Computed values

We ran r²SCAN on the Cu-P pair (Cu on Mo's site and P on Mo's site) in Mo (space group Im-3m) (108-site supercell) and found that its pair separation r(Cu–P) for the most stable structure identified is 3.29 Å.